fluorite-type RuO2, under an applied pressure of 3 GPa | DFT (PBE) | ΔH relative to the rutile-type structure: 174.0 meV atom⁻¹